Compound  Symmetry  Case  Method  Remark  Result
HgB2CSi  Pmn2_1  -  AM05  -  calculated bandgap 0.00 eV
Sn2SeS3  -  sheet  HSE  -  EA 5.12 eV
SnSeS(110) surface  Imma  13.3 Å slab  HSE06@PBE  -  calculated minimum direct band gap 1.214 eV
NaBiS2  R-3m  neutral antisite S on the Bi sublattice (S_Bi), 28-atom supercell, referenced to the pure elements  GGA-PBE  -  ΔE_f 2.74 eV
MgZnSSe(11-20) surface  P3m1  12.1 Å slab  LDA  doubtful: it includes the strain energy of another functional's geometry  specific surface energy 0.44 J m-2
SnHfGe2  R3m  (11-20) surface, 8.7 Å film  LDA  doubtful: the cells may differ in a second way, such as a distortion that only some of them made, so their differences needn't come from the stated change  N(E) within ~0.2 eV of E_F 0.623 states/eV per atom
NaAu2CdGe2  Imm2  (100) surface, 4.3 Å film  GGA-PBEsol  doubtful  N(E) within ~0.2 eV of E_F 0.363 states/eV per atom
ordered PtAl0.25Ga1.75  P-43m  Zn substituting for Ga (Zn_Ga) (site 2 of 3), 1/28 substitution  r²SCAN  -  a-axis lattice constant 5.929 Å; average distance from the impurity site to the 4 nearest atoms 2.617 Å; relative variation of the volume per atom -0.018 %